DFT results

Q: What does r2SCAN+rVV10 give for ZrO<sub>2</sub>:Ba (Pca2₁, 3.12% cation-site substitution, 1.56% of O sites vacant for charge balance) ((001) film, biaxial strain ε = -1%, one quasi-random cation arrangement in a Zr<sub>31</sub>BaO<sub>63</sub> cell) (remark: not checked against measurements)?
A: The mean static dielectric constant at fixed strain is 24.4, the low-frequency dielectric constant along the growth direction at constant strain is 27.1, the mean optical dielectric constant is 5.03, the clamped static relative permittivity along a (long axis) is 21.1, the constant-strain static dielectric constant, b-axis component is 24.9 and the ε<sub>33</sub>^S (static, polar axis c) is 27.1.

Q: What does DFT-LDA give for ZrO<sub>2</sub>:Sr (Pca2₁, 6.25% cation-site substitution, 3.12% of O sites vacant for charge balance) ((001) film, biaxial strain ε = 0%, one quasi-random cation arrangement in a Zr<sub>30</sub>Sr<sub>2</sub>O<sub>62</sub> cell) (remark: not checked against measurements)?
A: The mean static dielectric constant at fixed strain is 25.2, the low-frequency dielectric constant along the growth direction at constant strain is 28.3, the mean optical dielectric constant is 5.35, the clamped static relative permittivity along a (long axis) is 21.7, the constant-strain static dielectric constant, b-axis component is 25.5 and the ε<sub>33</sub>^S (static, polar axis c) is 28.3.

Q: What does DFT-LDA give for HfO<sub>2</sub> with the monoclinic P21/c structure, In acceptors on 6.25% of the cation sublattice, O-site vacancies (1.56%) providing charge compensation (-2% biaxial strain relative to the polar phase's (111) plane, lowest-energy orientation for this phase, one Hf<sub>30</sub>In<sub>2</sub>O<sub>63</sub> SQS cell) (remark: not checked against measurements; the monoclinic phase is strongly distorted)?
A: The mean static dielectric constant at fixed strain is 20.5, the static relative permittivity perpendicular to the film, strain fixed, long axis ~55° and twofold axis ~55° from the normal, normal in its acute angle is 20.0, the mean optical dielectric constant is 4.94, the smallest principal value of ε<sub>r</sub>^S (static) is 15.2, the intermediate principal static dielectric constant (strain-clamped) is 19.9 and the maximum principal static dielectric constant, strain-clamped is 26.3.

Q: What does r2SCAN+rVV10 give for HfO<sub>2</sub> in the tetragonal P42/nmc phase with 6.25% titanium substitution on the cation sublattice (unstressed, disorder represented by a single Hf<sub>30</sub>Ti<sub>2</sub>O<sub>64</sub> quasirandom cell) (remark: this method missed its lab check; the tetragonal cell is distorted, and is tetragonal only on average; the cell is held, and may deform if free)?
A: The mean static dielectric constant at fixed strain is 48.7, the smallest principal value of ε<sub>r</sub>^S (static) is 18.8, the intermediate principal static dielectric constant (strain-clamped) is 58.0 and the maximum principal static dielectric constant, strain-clamped is 69.4.

Q: What does DFT-LDA give for Gd,Ce-codoped m-Hf<sub>0.5</sub>Zr<sub>0.5</sub>O<sub>2</sub> (P21/c), 12.5% Gd and 6.25% Ce per cation site, compensating V_O on 3.12% of O sites (unstressed, disorder represented by a single Hf<sub>13</sub>Zr<sub>13</sub>Gd<sub>4</sub>Ce<sub>2</sub>O<sub>62</sub> quasirandom cell)?
A: The mean static dielectric constant at fixed strain is 19.2, the smallest principal value of ε<sub>r</sub>^S (static) is 16.9, the intermediate principal static dielectric constant (strain-clamped) is 19.6 and the maximum principal static dielectric constant, strain-clamped is 21.1.

Q: What does r2SCAN+rVV10 with PBEsol's Born charges and ε∞ give for rutile TiO2 with 1 Mg for Ti and 2 Ta for Ti in 8 formula units (lowest arrangement found, stress-free, space group Imm2, the ideal rutile cell's axes a ≤ b, single domain at 0 K and fixed strain) (remark: this method missed its lab check; functionals disagree on how polar it is; the cell is polar, so this may be a frozen ferroelectric's response; undoped rutile TiO2 comes out much too soft)?
A: The average static permittivity ⟨ε<sub>s</sub>⟩ is 135, the static relative permittivity along the a axis is 129, the total (electronic + ionic) dielectric constant along b is 129 and the c-axis static dielectric constant is 148.

Q: What does r²SCAN give for HfO<sub>2</sub>:Y (Pca2₁, 6.25% cation-site substitution, 1.56% of O sites vacant for charge balance) ((001) film, biaxial strain ε = -1%, one quasi-random cation arrangement in a Hf<sub>30</sub>Y<sub>2</sub>O<sub>63</sub> cell) (remark: not checked against measurements)?
A: The mean static dielectric constant at fixed strain is 20.8, the low-frequency dielectric constant along the growth direction at constant strain is 22.1, the mean optical dielectric constant is 4.65, the clamped static relative permittivity along a (long axis) is 18.4, the constant-strain static dielectric constant, b-axis component is 21.9 and the ε<sub>33</sub>^S (static, polar axis c) is 22.1.

Task: estimate the r²SCAN result for monoclinic (P21/c) HfO2 with In on 12.5% of the cation sites and compensating vacancies on 3.12% of the O sites (stress-free, one quasi-random Hf28In4O62 cell).
Answer: mean static dielectric constant at fixed strain 17.0, smallest principal value of ε<sub>r</sub>^S (static) 14.6, intermediate principal static dielectric constant (strain-clamped) 17.3 and maximum principal static dielectric constant, strain-clamped 19.1

Q: What does r2SCAN+rVV10 give for cation-codoped polar orthorhombic HfO<sub>2</sub> containing La (12.5% of cation sites) and W (6.25% of cation sites) (unstressed, disorder represented by a single Hf<sub>26</sub>La<sub>4</sub>W<sub>2</sub>O<sub>64</sub> quasirandom cell)?
A: The mean static dielectric constant at fixed strain is 25.3, the clamped static relative permittivity along a (long axis) is 20.7, the constant-strain static dielectric constant, b-axis component is 29.1 and the ε<sub>33</sub>^S (static, polar axis c) is 26.2.

Task: estimate the r2SCAN+rVV10 result for monoclinic ZrO<sub>2</sub>, space group P21/c (epitaxial constraint: polar phase (101), biaxial strain -1%, orientation chosen by lowest energy for this phase) (remark: not checked against measurements; the monoclinic phase is strongly distorted).
Answer: mean static dielectric constant at fixed strain 36.6, static permittivity normal to the film (at fixed strain, with its long axis at about 45° to the film's normal, its twofold axis in the film's plane and the normal within its acute angle) 32.0, mean optical dielectric constant 4.87, smallest principal value of ε<sub>r</sub>^S (static) 17.3, intermediate principal static dielectric constant (strain-clamped) 28.0 and maximum principal static dielectric constant, strain-clamped 64.6

Task: estimate the GGA-PBEsol result for Hf<sub>0.5</sub>Zr<sub>0.5</sub>O<sub>2</sub> in the tetragonal P42/nmc phase with 6.25% germanium substitution on the cation sublattice (+2% biaxial strain relative to the polar phase's (001) plane, lowest-energy orientation for this phase, one Hf<sub>15</sub>Zr<sub>15</sub>Ge<sub>2</sub>O<sub>64</sub> SQS cell) (remark: the same calculation in r2SCAN+rVV10 missed its lab check; the tetragonal cell is distorted, and is tetragonal only on average).
Answer: mean static dielectric constant at fixed strain 21.9, static permittivity normal to the film at fixed strain, with its fourfold axis in the film's plane 24.9, smallest principal value of ε<sub>r</sub>^S (static) 17.9, intermediate principal static dielectric constant (strain-clamped) 22.9 and maximum principal static dielectric constant, strain-clamped 25.1

Task: estimate the HSE result for (Y,Ga):Hf<sub>0.5</sub>Zr<sub>0.5</sub>O<sub>2</sub>, tetragonal P42/nmc, 3.12% Y plus 3.12% Ga cation-site substitution with compensating vacancies on 1.56% of O sites (unstressed, disorder represented by a single Hf<sub>15</sub>Zr<sub>15</sub>YGaO<sub>63</sub> quasirandom cell) (remark: the same calculation in r2SCAN+rVV10 missed its lab check; the tetragonal cell is distorted, and is tetragonal only on average; linear only in small fields).
Answer: mean static dielectric constant at fixed strain 38.6, smallest principal value of ε<sub>r</sub>^S (static) 19.3, intermediate principal static dielectric constant (strain-clamped) 43.9 and maximum principal static dielectric constant, strain-clamped 52.5

Q: What does GGA-PBEsol give for t-phase Hf<sub>0.5</sub>Zr<sub>0.5</sub>O<sub>2</sub> (P42/nmc) with 12.5% La (cation-site basis) and 3.12% compensating O vacancies (O-site basis) (+2% biaxial strain relative to the polar phase's (001) plane, lowest-energy orientation for this phase, one Hf<sub>14</sub>Zr<sub>14</sub>La<sub>4</sub>O<sub>62</sub> SQS cell) (remark: the same calculation in r2SCAN+rVV10 missed its lab check; the tetragonal cell is distorted, and is tetragonal only on average)?
A: The mean static dielectric constant at fixed strain is 39.4, the static permittivity normal to the film at fixed strain, with its fourfold axis in the film's plane is 43.3, the smallest principal value of ε<sub>r</sub>^S (static) is 33.1, the intermediate principal static dielectric constant (strain-clamped) is 36.5 and the maximum principal static dielectric constant, strain-clamped is 48.7.

Task: estimate the HSE result for HfO<sub>2</sub> with the monoclinic P21/c structure, Cr acceptors on 12.5% of the cation sublattice, O-site vacancies (3.12%) providing charge compensation (unstressed, disorder represented by a single Hf<sub>28</sub>Cr<sub>4</sub>O<sub>62</sub> quasirandom cell).
Answer: mean static dielectric constant at fixed strain 16.3, smallest principal value of ε<sub>r</sub>^S (static) 14.1, intermediate principal static dielectric constant (strain-clamped) 16.8 and maximum principal static dielectric constant, strain-clamped 17.9

Q: What does GGA-PBEsol give for rutile-type TiO<sub>2</sub> ((100) film clamped to the lattice of RhO2, space group Pnn2, the ideal rutile cell's axes, single domain at 0 K and fixed strain) (remark: the same calculation in r2SCAN+rVV10 missed its lab check; the cell is polar, so this may be a frozen ferroelectric's response; undoped rutile TiO2 comes out much too soft)?
A: The average static permittivity ⟨ε<sub>s</sub>⟩ is 93.6, the static ε<sub>r</sub> perpendicular to the film surface is 114, the static relative permittivity along the a axis is 114, the total (electronic + ionic) dielectric constant along b is 95.9 and the c-axis static dielectric constant is 71.3.

Task: estimate the r2SCAN+rVV10 result for Sn-alloyed polar Pca2₁ HfO<sub>2</sub> with Sn on 6.25% of cation sites ((001) film, biaxial strain ε = +2%, one quasi-random cation arrangement in a Hf<sub>30</sub>Sn<sub>2</sub>O<sub>64</sub> cell) (remark: not checked against measurements).
Answer: mean static dielectric constant at fixed strain 23.2, low-frequency dielectric constant along the growth direction at constant strain 24.2, mean optical dielectric constant 4.70, clamped static relative permittivity along a (long axis) 19.2, constant-strain static dielectric constant, b-axis component 26.3 and ε<sub>33</sub>^S (static, polar axis c) 24.2